We ran PET-OMat-S (machine-learned potential) on In1 O4 Ru1 [P2$_{1}$/c] (+1.5% biaxial strain in the (001) plane) and found that its average volume per atom is 12.3 A^3/atom. When Cr1 F6 Fr1 [R-3m] (spins ferromagnetic) is calculated with DFT-r2SCAN, the unit-cell parameter a is 7.936 angstrom, the cell parameter along the c axis is 7.917 angstrom, the density is 4.488 g/cm3 and the mean NN distance is 1.951 angstrom. When Rh2 Si2 U1 [P4/nmm] is calculated with DFT-HSE06, the calculated band gap is 0.00 eV. When As2 B1 In2 Sb1 [Imm2] is calculated with mBEEF, the density of electronic states g(E) within roughly 0.2 eV on either side of the Fermi level is 0.096 states/eV per atom. We ran DFT (LDA) on Al2 Cd1 O4 [R3m] and found that its electron band mass is 0.34 m_0. We ran MACE-MPA-0 (machine-learned potential) on C4 Ir5 Ru1 Ta2 [I4/mmm] (remark: without LO-TO splitting) and found that its top zone-centre optical mode is 371 cm⁻¹. When Fe1 Ir1 N4 [P2$_{1}$2$_{1}$2] is calculated with DFT-HSE06, the average volume per atom is 8.2 A^3/atom. When Au4 Ca1 Sn1 [F-43m] is calculated with WC, the calculated band gap is 0.00 eV. We ran DFT (LDA) on Al5 C4 Zr1 [P3m1] and found that its average volume per atom is 12.3 A^3/atom. We ran DFT-PBEsol on L12 PtNi$_{3}$ [Pm-3m] (+1% biaxial strain in the (111) plane) and found that its magnetization M is 0.60 μ_B/atom. Measurements on unstrained PtNi3 (Cu3Au type (L1_2), ordered, Pm-3m) find a saturation moment per atom of 0.38 μB (annealed, ordered; extrapolated to 0 K). When Al3 As4 Ga3 P2 [P3m1] is calculated with PET-MAD-S 1.6 (machine-learned potential), the G$_{Hill}$ is 42.99 GPa, the Young's modulus (Voigt–Reuss–Hill average) is 107.4 GPa, the C$_{11}$ is 133.8 GPa, the C$_{12}$ is 47.54 GPa, the C$_{13}$ is 30.31 GPa and the C$_{33}$ is 157.5 GPa. When Ir4 Re1 Ru1 [P2/m] is calculated with rev-vdW-DF2, the calculated band gap is 0.00 eV. When NiPd5Si3 [I-4m2] is calculated with DFT-r2SCAN, the enthalpy of formation is -0.57 eV atom⁻¹. We ran evGW0@r²SCAN on AgCN [R3m] (-1% biaxial strain in the (11-20) plane) and found that its calculated band gap is 6.03 eV. We ran DFT-HSE06 on Ba2ScRuO6 [Fm-3m] (remark: not the ground state) and found that its calculated band gap is 1.90 eV. When O8 Pd4 Zn1 [R-3m] is calculated with SevenNet-l3i5 (machine-learned potential), the enthalpy of formation is -0.39 eV atom⁻¹. When As2 Ge2 Te5 [P-3m1] (+1% uniaxial strain along [0001]) is calculated with DFT-HSE06, the calculated band gap is 0.59 eV. We ran DFT-PBEsol on Hf1 O8 Si2 Zr1 [Pm] and found that its calculated direct gap E$_{g}$,dir is 4.362 eV. We ran DFT (LDA) on Sn1 Te3 [P4/mmm] (remark: doubtful) and found that its density of electronic states g(E) within roughly 0.2 eV on either side of the Fermi level is 0.513 states/eV per atom and its average electron speed at the Fermi level is 9.468 10⁵ m/s. We ran PET-OMat-S (machine-learned potential) on Rb2Au2HfTe4 [C2/m] and found that its B$_{0}$ is 25 GPa. We ran DFT-PBEsol on Heusler TiFe$_{2}$Ga (remark: doubtful: the cell is unstable against strain in DFT) and found that its B$_{0}$ is 211 GPa. We ran DFT-r2SCAN on Al2 As1 Ga1 N2 [P3m1] and found that its R(589 nm) is 14.83 %, its real refractive index (589 nm) is 2.232, its Im(ñ) at 589 nm is 0.190, its real refractive index (193 nm) is 2.206 and its Im(ñ) at 193 nm is 2.048. When Hf4 Mo1 N6 Nb1 [Amm2] is calculated with DFT-HSE06, the average volume per atom is 11.1 A^3/atom. When K3BrI2 [Imm2] is calculated with DFT-HSE06, the calculated direct gap E$_{g}$,dir is 4.837 eV.